Crystal, Symmetry, Case, Functional, Remark, Result
Rb2CuCl3, Pnma, -, HSE06, -, high-frequency relative permittivity 2.69; index of refraction (n) 1.64; linear birefringence 0.034; normal-incidence reflectance below the band gap 0.059; electronic polarizability 14.3 Å³ per formula unit
Ta2Si, I4/mcm, 300 K, r²SCAN, "metallic, and in good metals electrons carry most of the heat; the lattice part leaves out scattering by electrons, so may be too high", Wiedemann–Franz electronic thermal conductivity at 300 K 21 W/m·K; phononic part of the thermal conductivity for heat flow along the crystallographic a axis 46 W/m·K; b-direction phonon thermal conductivity kph 46 W/m·K; phonon thermal conductivity parallel to c 51 W/m·K
Ca2Mo3O8, P63mc, at 600 K, r2SCAN+U, -, κL along a in a single 100 nm grain 3.2 W/m·K; phonon thermal conductivity in the b direction inside one 100 nm grain 3.2 W/m·K; lattice thermal conductivity along the c axis within a single 100 nm grain 1.8 W/m·K
AuSiAs, C2, -, r2SCAN + SOC, "The undoped crystal's own electrons and holes change the coefficient by 10 μV/K or more up to 10¹⁸ per cm³ at 600 K and up to 10¹⁹ at 900 K, and the second set's often at heavier doping and lower temperature too. Those values hang on the gap, and on giving electrons and holes the same relaxation time. r2SCAN usually makes a gap too narrow. HSE06 gives these bands a gap of 0.78 eV", undoped Seebeck coefficient at 300 K 162 μV/K; undoped Seebeck coefficient at 600 K 90 μV/K; undoped Seebeck coefficient at 900 K 61 μV/K